AgZn6InTe8 in P-42m, no. 111; DFT-HSE06; calculated band gap 1.7 eV
AgCdGaSe3 in I-42d, no. 122, (001) surface plane; DFT-r2SCAN; surface energy 0.4 J/m²
Cu5Al in P-62m, no. 189; DFT-r2SCAN; volume 12 Å³ per atom
B31 NiSi, Ga interstitial; DFT-r2SCAN (remark: with one Ni atom pushed out of its site); volume that one added Ga atom takes up 20.4 Å³
Ag2InGaTe2Se2 in C2, no. 5; HSE06 with spin-orbit coupling where it matters, at 300 K; density-of-states mass of the holes in HSE06 0.55 mₑ
CuIr2O6 in P321, (11-21) surface; DFT-r2SCAN; surface energy 1.5 J/m²
Hg2Cd2ZnTe5 in I-4m2, no. 119, (100) surface plane; DFT-r2SCAN; surface energy 0.2 J/m²
MgGa2SiN4 in Pmn21, no. 31; r2SCAN+rVV10; hole self-trapping energy 0.12 eV; depth of the self-trapped hole's level 0.69 eV
ordered Mg0.75Hg0.25S in P-43m, no. 215; DFT-HSE06; magnetic moment 0.0 μB per atom
Mg2HgCdS4 in P-4m2, no. 115, (001) surface plane; r2SCAN+rVV10; ionization energy 6.7 eV
Fe5Al6 in Immm, no. 71, (001) surface plane; DFT-r2SCAN; work function 4.4 eV
schafarzikite-type ZnSb2O4; DFT-r2SCAN; static dielectric constant 11